DFT results

HISS predicts that a Pt_Al center in α-aluminium oxide (R-3c, rhombohedral) (net spin 1 μB at charge -2 and 0 μB at charge -3) (remark: one charge is never the lowest (negative U); such barriers missed their lab check, and real ones can be far lower) has a classical capture barrier from the configuration-coordinate curves (electron capture at charge -2) of 0.11 eV and a Marcus capture barrier (electron capture at charge -2) of 0.08 eV.

hybrid DFT (HSE06) gives the O_i–Au_Si complex in elemental silicon (Si) (net spin 1 μB at charge 0 and 0 μB at charge -1) (remark: from an extrapolated curve; such barriers missed their lab check, and real ones can be far lower) a classical capture barrier from the configuration-coordinate curves (hole capture at charge -1) of 0.75 eV.

DD-r2SCAN predicts that Ni on Hf's site in HfSiO4 (I41/amd) (net spin 3 μB at charge +1 and 2 μB at charge 0) (remark: such barriers missed their lab check, and real ones can be far lower) has a classical capture barrier from the configuration-coordinate curves (hole capture at charge 0) of 0.05 eV and a Marcus capture barrier (hole capture at charge 0) of 0.04 eV.

DD-r2SCAN gives the O_i–P_Si complex in beta-trisilicon tetranitride (net spin 1 μB at charge -2 and 0 μB at charge -3, in a metastable form at charge -2) (remark: it has rearranged away from the named sites; one charge is never the lowest (negative U); such barriers missed their lab check, and real ones can be far lower) a classical capture barrier from the configuration-coordinate curves (electron capture at charge -2) of 0.45 eV, a Marcus capture barrier (electron capture at charge -2) of 0.58 eV and a Marcus capture barrier (hole capture at charge -3) of 1.14 eV.

DD-r2SCAN gives a Ta_i center in gallium(III) nitride (GaN) (net spin 0 μB at charge +3 and 1 μB at charge +2) (remark: the same atoms are lower as another defect; from an extrapolated curve; such barriers missed their lab check, and real ones can be far lower) a classical capture barrier from the configuration-coordinate curves (electron capture at charge +3) of 0.22 eV.

DD-r2SCAN gives Cr on La's site in hexagonal La2O3 (P-3m1) (net spin 1 μB at charge +4 and 0 μB at charge +3) (remark: an unsure charge correction; the host also self-traps holes; such barriers missed their lab check, and real ones can be far lower) a classical capture barrier from the configuration-coordinate curves (hole capture at charge +3) of 0.01 eV and a Marcus capture barrier (hole capture at charge +3) of 0.01 eV.

DFT (r2SCAN) gives the Vac_O–Vac_O complex in hafnium zirconate (HfZrO4) (Pc, monoclinic) (on the O site with 2 Hf + 1 Zr neighbours at a mean 2.11 Å and the O site with 2 Hf + 2 Zr neighbours at a mean 2.19 Å, net spin 1 μB at charge +3 and 0 μB at charge +2, in a metastable form at charge +3) (remark: one charge is never the lowest (negative U); the pair isn't bound at some charges; the host also self-traps holes; such barriers missed their lab check, and real ones can be far lower) a classical capture barrier from the configuration-coordinate curves (hole capture at charge +2) of 1.01 eV and a Marcus capture barrier (hole capture at charge +2) of 0.99 eV.

DD-r2SCAN gives the Ti_Si–Be_Si complex in 4H-carborundum (P6_3mc, hexagonal) (on the hexagonal site of Si and the quasi-cubic site of Si, net spin 2 μB at charge 0 and 1 μB at charge -1) (remark: the spin is unsure; the carrier changes its orbital on the way; from an extrapolated curve; such barriers missed their lab check, and real ones can be far lower) a classical capture barrier from the configuration-coordinate curves (electron capture at charge 0) of 2.04 eV and a classical capture barrier from the configuration-coordinate curves (hole capture at charge -1) of 0.05 eV.

DFT (r2SCAN) gives a B_i center in low quartz (silicon dioxide) (net spin 0 μB at charge +3 and 1 μB at charge +2) (remark: one charge is never the lowest (negative U); an unsure charge correction; the carrier changes its orbital on the way; one vibration describes it poorly; such barriers missed their lab check, and real ones can be far lower) a classical capture barrier from the configuration-coordinate curves (hole capture at charge +2) of 0.17 eV.

DD-r2SCAN gives a Se_O center in beta-gallia (on the O site with 3 Ga neighbours at a mean 1.91 Å, net spin 0 μB at charge +2 and 1 μB at charge +1) (remark: a lower electronic state was found; one charge is never the lowest (negative U); one vibration describes it poorly; from an extrapolated curve; such barriers missed their lab check, and real ones can be far lower) a classical capture barrier from the configuration-coordinate curves (electron capture at charge +2) of 0.08 eV.

HISS predicts that the H_i–Vac_Zn complex in zinc(II) oxide (ZnO) (net spin 1 μB at charge 0 and 0 μB at charge -1) (remark: such barriers missed their lab check, and real ones can be far lower) has a classical capture barrier from the configuration-coordinate curves (electron capture at charge 0) of 0.28 eV, a Marcus capture barrier (electron capture at charge 0) of 0.39 eV and a Marcus capture barrier (hole capture at charge -1) of 0.01 eV.

hybrid DFT (HSE06) gives Si on Hf's site next to W on Hf's site in monoclinic HfO2 (P21/c) (net spin 1 μB at charge +1 and 2 μB at charge 0, in a metastable form at charge 0) (remark: such barriers missed their lab check, and real ones can be far lower) a classical capture barrier from the configuration-coordinate curves (electron capture at charge +1) of 0.15 eV and a Marcus capture barrier (electron capture at charge +1) of 0.14 eV.

DFT (r2SCAN) gives a Pd_Al center in aluminium nitride (AlN) (net spin 3 μB at charge 0 and 2 μB at charge -1) (remark: from an extrapolated curve; such barriers missed their lab check, and real ones can be far lower) a classical capture barrier from the configuration-coordinate curves (electron capture at charge 0) of 2.27 eV.

DD-r2SCAN gives interstitial N in zinc-blende GaAs (F-43m) (net spin 1 μB at charge 0 and 0 μB at charge -1) (remark: such barriers missed their lab check, and real ones can be far lower) a classical capture barrier from the configuration-coordinate curves (electron capture at charge 0) of 0.00 eV, a Marcus capture barrier (electron capture at charge 0) of 0.00 eV and a Marcus capture barrier (hole capture at charge -1) of 0.17 eV.

DD-r2SCAN gives a N_O center in rutile germanium oxide (net spin 0 μB at charge +5 and 1 μB at charge +4, in a metastable form at charge +4) (remark: it has rearranged away from the named sites; the same atoms are lower as another defect; an unsure charge correction; from an extrapolated curve; such barriers missed their lab check, and real ones can be far lower) a classical capture barrier from the configuration-coordinate curves (electron capture at charge +5) of 0.04 eV, a Marcus capture barrier (electron capture at charge +5) of 0.02 eV and a Marcus capture barrier (hole capture at charge +4) of 0.40 eV.

DD-r2SCAN gives a Tc_Zr center in m-zirconium oxide (net spin 1 μB at charge -2 and 2 μB at charge -3) (remark: the spin is unsure; a lower electronic state was found; one charge is never the lowest (negative U); one vibration describes it poorly; such barriers missed their lab check, and real ones can be far lower) a classical capture barrier from the configuration-coordinate curves (electron capture at charge -2) of 0.71 eV.